Compound	Symmetry	Case	Theory	Remark	Result
wurtzite AlN	P63mc	B on Al's site next to Mg on Al's site, charge +1, spin 1, about Cs symmetry	HSE06	-	net spin on all the Al atoms 0.00 electrons; net spin on all the B atoms 0.00 electrons; net spin on all the Mg atoms 0.02 electrons; net spin on all the N atoms 1.98 electrons
alpha-aluminum oxide	R3̄c	Mg–F complex (Mg_{Al}–F_{O}), charge +1, spin 1/2, about C1 symmetry	PBEsol on HSE06 geometries	HSE06, which gave the structure, may spread the hole too far	net spin on all the Al atoms -0.01 electrons; net spin on all the F atoms 0.00 electrons; net spin on all the Mg atoms 0.00 electrons; net spin on all the O atoms 1.00 electrons